Calculated properties

Q: What does r2SCAN meta-GGA give for H at the Ru(0001)/TiN(111) coincidence interface with N-terminated TiN (most stable interstitial configuration, interfacial area of 1.01 nm² per solute, 16:13 surface-cell matching, rotated 13.9°, strains of 0.3% and 0.3% applied to TiN) (remark: not checked against measurements; an idealized interface, with no sites tried inside the TiN)?
A: The solute binding energy relative to an interstitial site in bulk Ru, negative if bound is 0.03 eV.

Task: estimate the DFT (PBEsol) result for the B-doped coincidence interface between Ru(0001) and Ti(0001) (solute coverage 1 atom per 1.01 nm², 16:13 coincidence cell, 13.9° rotation, Ti strained 2.2% and 2.2%) (remark: not checked against measurements; an idealized interface, with no sites tried inside the Ti).
Answer: minimum segregation energy over all sites, relative to an interstitial site in bulk Ru (negative if bound) -1.71 eV